According to PBE0, Fe3Al2Si3O12 (Ia-3d, #230) has a bulk modulus of 176 GPa. As measured, it has a bulk modulus of 180 GPa (garnet (almandite), 298 K, isothermal, K0' set to 4.0, X-ray diffraction).
According to vdW-DF-cx, iron(II) oxide (Fm-3m, #225) has an energy of formation of -1.0 eV/atom. When it is measured, the formation enthalpy is -272 kJ/mol.
According to revTPSS, calcite-type FeBO3 (R-3c) has a lattice constant a of 4.639 Å and a lattice constant c of 14.455 Å. In the lab, it shows a = 4.628, c = 14.488 Å (calcite type, 298 K, X-ray powder diffraction).
According to rev-vdW-DF2, gaspéite (nickel carbonate) has an energy of formation of -1.2 eV/atom. When it is measured, the formation enthalpy is -664 kJ/mol (298 K).